Computed values

compound & space group & case & theory & remark & result \\
\hline
L12 TiPd$_3$ & Pm$\bar{3}$m & Li$_{Ti}$ defect, 1 out of 8 & OFR2 & doubtful: the average over energy may be far from the value at the Fermi level itself, and can even change the other way & DOS within ~0.4 eV of E$_F$ 0.428 states/eV per atom \\
tetragonal plutonium(III) oxyfluoride & P4/nmm & Cl$_{O}$ defect, 1 out of 8 & GGA-PBEsol & doubtful & DOS within ~0.4 eV of E$_F$ 1.638 states/eV per atom; spin polarization around the Fermi energy 100 % \\
BiSb2Te4 & R-3m & neutral Te vacancy (6-fold site), 28-atom cell & rev-vdW-DF2 & - & DOS within ~0.4 eV of E$_F$ 0.245 states/eV per atom \\
monoclinic In9 Rh2 & P2$_1$/c & - & r2SCAN+rVV10 & - & DOS within ~0.4 eV of E$_F$ 0.305 states/eV per atom \\
tetragonal Al3 Ru2 & I4/mmm & - & HSE & - & DOS within ~0.4 eV of E$_F$ 0.188 states/eV per atom \\
tetragonal Ni9 Ti1 Zn2 & P4/mmm & neutral V$_{Zn}$ defect, 48 atoms per supercell & r2SCAN+rVV10 & - & DOS within ~0.4 eV of E$_F$ 0.763 states/eV per atom; spin polarization around the Fermi energy -54.92 %; highest spin magnetic moment among all atomic sites 0.608 Bohr magnetons \\
tetragonal Sn1 Ti2 Zn1 & I4/mmm & - & GGA-PBEsol & - & DOS within ~0.4 eV of E$_F$ 0.791 states/eV per atom \\
orthorhombic Ca2 Pd1 Zn7 & C222 & - & r2SCAN+SOC & doubtful & DOS within ~0.4 eV of E$_F$ 0.369 states/eV per atom \\
cubic Ge1 Nb6 Pt1 & Pm$\bar{3}$ & - & SOGGA11 & - & DOS within ~0.4 eV of E$_F$ 1.207 states/eV per atom \\
rhombohedral Pt1 Rh3 Sr2 & R$\bar{3}$m & - & HSE & - & DOS within ~0.4 eV of E$_F$ 0.523 states/eV per atom \\
rhombohedral C2 Ga1 Nb4 & R$\bar{3}$m & neutral Ga$_{C}$ defect, 28 atoms per supercell & r2SCAN+SOC & - & DOS within ~0.4 eV of E$_F$ 0.460 states/eV per atom \\
orthorhombic Co1 Ga1 Ge1 & Pnma & As$_{Ge}$ defect, x_As = 12.5% & HSE & - & DOS within ~0.4 eV of E$_F$ 0.354 states/eV per atom \\